When an F atom (bonded to S, and to Hf of the surface) of intact adsorbed SF6 on hydroxylated monoclinic HfO2 (-111) facet with 2.3 terminal OH and 2.3 μ-OH groups per nm² (surface coverage 0.76 nm⁻²) is calculated with r²SCAN ΔSCF on r²SCAN+rVV10 geometries (remark: not checked against measurements), the initial-state part of the F 1s shift (relative to F bonded to S in gaseous SF6) is 0.53 eV.